Crystal & Symmetry & Theory & Remark & Result \\
\hline
(02$\bar{2}$1)-oriented rhombohedral Co$_{4}$Ge$_{3}$Sb$_{6}$Se$_{3}$ surface & R$\bar{3}$ & PET-MAD, on structures that it relaxed and DFT didn't & on (02−21), with the saddle 0.31 eV below the gas & activation energy for dissociative chemisorption of H$_{2}$(g) (ML potential energies and geometries) 0.00 eV \\
triclinic Cs$_{2}$Hf$_{8}$NiBe$_{7}$HgTe$_{8}$ & P1 & r2SCAN+rVV10 & - & total magnetic moment per atom 0.0 μ_B/atom \\